Calculations on an In_V center in Nb₂VO₆ [P4₂/mnm, tetragonal] (1 in every 4 substituted) with r2SCAN (remark: not the ground state) yield an a of 4.780 Å, a unit-cell parameter c of 9.174 Å, an average bond length at the dopant site (6 nearest neighbors) of 2.148 Å and a volume change per atom of 1.793 %.
Calculations on a neutral P-on-As antisite (site 4 of 5) in In7GaP3As5 [P1] (32-atom cell, from the pure elements) with PET-OMat-S (machine-learned potential) yield an E_f of 0.00 eV.
With HSE06, we obtain for a Vac_Y× center in InYAl₂N₄ [P3m1, trigonal] (+3% biaxial epitaxial strain on (0001) (ordered-phase indexing), 32-atom simulation cell) a theoretical occupied-unoccupied gap of 0.770 eV and a largest local magnetic moment (spin contribution) of 0.533 μ_B.
With GAM, we obtain for a Vac_P× center in Ba₂AlSiP [P-1, triclinic] (30-atom cell, μi = μi(pure element)) (remark: doubtful: it includes the strain energy of another functional's geometry) an E_f of 1.62 eV.
Calculations on Pt₇ZnCu [P312, trigonal] with HSE06 yield an enthalpy of formation of -0.27 eV per atom.
With PBEsol, we obtain for a Sn_Ga center (site 1 of 3) in La₂Pt₃InGa₄ [C222, orthorhombic] (1 in every 12 substituted) a substitution energy of 0.20 eV.
Calculations on AgInSeSO₈ [Cm, monoclinic] with PBEsol (remark: doubtful) yield a direction-averaged hole mass mh (harmonic mean) of 3.598 mₑ.
Calculations on a Vac_Al× center in ordered In₀.₂₅Ga₀.₂₅Al₀.₅N [I-42m, tetragonal] (32-atom cell, μi = μi(pure element)) with r2SCAN yield an E_f of 9.38 eV.
With PBEsol, we obtain for SrPdNiZn [R3m, rhombohedral] an incompressibility of 61 GPa.
Calculations on the (100) surface of In5Cl3I2 [C2/m] (6.3 Å film) with HSE06 yield an E_surf of 0.04 J/m².
Calculations on MgTl₂SiTe₂Se₂ [C2, monoclinic] with HSE06 yield a theoretical band-gap energy of 1.30 eV.
Calculations on a Pb_Se× center (next to 6 Sn) in Pb₃Sn₃S₄Se₂ [P3m1, trigonal] (36-atom simulation cell) with r2SCAN yield a mean outward relaxation of the nearest neighbours around the defect of 0.018 Å and a displacement d_max of the most displaced host atom of 0.253 Å.
With PBEsol, we obtain for BaNiGa₂ [R-3m, rhombohedral] a density of electronic states g(E) within roughly 0.2 eV on either side of the Fermi level of 0.742 states/eV per atom and an average Fermi velocity of 4.393 10⁵ m/s.
Calculations on PtCoAl₃ [P2₁/m, monoclinic] with r2SCAN yield a density of electronic states g(E) within roughly 0.4 eV on either side of the Fermi level of 0.496 states/eV per atom.
Calculations on Ba₂HgAsSb [P2₁/m, monoclinic] with r2SCAN (remark: doubtful) yield a conduction-band effective mass of 0.27 mₑ.
Calculations on InAl₂P₂Sb [Cm, monoclinic] with r2SCAN yield an a of 13.60 Å, a unit cell dimension b of 4.130 Å, a unit-cell parameter c of 5.850 Å and a conventional unit cell angle β of 115.0 degrees.